According to LAK on r2SCAN geometries, an O atom (bonded to 2 In and 1 Ga at 1.83 to 2.20 Å) in amorphous InGaZnO4 (cooled at 3 K/ps) (defect-free, quenched sample 1) (remark: such values missed their lab check; a learned potential made the glass) has a ¹⁷O C_Q of -4.72 MHz.